Calculated properties

* short-circuited W(110)/HfO2(001)/W(110) capacitor with a polar Pca2_1 film, 8 cation planes thick, bcc W strained to fit the film, abrupt single-domain model, polarization counted from cubic fluorite, with 1/2 H added for each outermost cation at its top interface, polarized toward the top interface, at the interface that the polarization points toward: r2SCAN+rVV10 (remark: not checked against measurements) area-normalised count of contacts from film hafnium to electrode tungsten 28.0 per nm², smallest interatomic separation between film-side Hf and electrode-side W 2.83 Å, average length of interfacial contacts between Hf atoms of the film and W atoms of the electrode 3.25 Å